[r²SCAN] Ba2Al3 [P-1], Hg_{Al} (site 1 of 2), substituted fraction x = 1/18: substitution energy = -0.43 eV
[HSE] AlN [P42/mnm], Ga_{Al}, substituted fraction x = 1/32: substitution energy = 1.98 eV
[LDA] CoSn2 [I4/mcm], Pb_{Sn}, substituted fraction x = 1/16 (remark: doubtful: it includes the strain energy of another functional's geometry): substitution energy = 0.68 eV
[PET-OMat-S (machine-learned potential)] Cr4ZnC2P [P-6m2], In_{Zn}, substituted fraction x = 1/4: substitution energy = 0.01 eV
[GGA-PBEsol] V2Pd9Al [P4/mmm], Ta substituting for V, 1 in 8: substitution energy = -1.14 eV
[r²SCAN] chalcopyrite AgAlTe2, P_{Te}, substituted fraction x = 1/16: substitution energy = 1.12 eV
[r2SCAN+D3(BJ)+SOC] cubic perovskite CsYbBr3, I_{Br}, substituted fraction x = 1/24: substitution energy = 0.73 eV
[HSE] In5GaAs4Sb2 [P3m1], Si_{As} (site 1 of 4), substituted fraction x = 1/12 (remark: doubtful: it includes the strain energy of another functional's geometry): substitution energy = 1.63 eV
[TM] CaLaCuTe3 [Cmcm], Li substituting for Cu, 1 in 6 (remark: doubtful: it includes the strain energy of another functional's geometry): substitution energy = -1.43 eV
[HSE] Co5NiB2 [Pmn21], P_{B} (site 2 of 2), substituted fraction x = 1/8 (remark: doubtful: it includes the strain energy of another functional's geometry): substitution energy = -0.38 eV
[HSE] Zr2Ru3In [P4/mmm], Au_{Ru} (next to 6 Ru and 8 Zr), substituted fraction x = 1/12 (remark: doubtful): substitution energy = 0.76 eV
[GGA-PBEsol] GaAl5Sb6 [R3], Hg_{Ga}, substituted fraction x = 1/4 (remark: doubtful): substitution energy = 0.84 eV